First-principles data

## protonolysis reaction Mo(OH)Cl4(g) + H2O(g) → Mo(OH)2Cl3(g) + HCl(g)
transition-state theory with Eckart tunneling on PBE0-D3(BJ)//ωB97X-D3(BJ) results
remark: the same calculation in ωB97M-V missed its lab check on rates
log₁₀[k∞(100 °C)/(cm³ molec⁻¹ s⁻¹)]: -15.2
log₁₀[k∞(200 °C)/(cm³ molec⁻¹ s⁻¹)]: -14.9
log₁₀[k∞(300 °C)/(cm³ molec⁻¹ s⁻¹)]: -14.7
log₁₀[k∞(400 °C)/(cm³ molec⁻¹ s⁻¹)]: -14.5